Computed values

| Formula | System | Functional | Remark | Lowest segregation energy, referenced to a substitutional site in bulk Ru (negative values favour segregation) [eV] |
|---|---|---|---|---|
| Re at the Σ7 (21-30)[0001] symmetric tilt grain boundary in hcp Ru | one solute atom per 0.61 nm² | PBEsol | the same calculation in r2SCAN missed its lab check | -0.17 |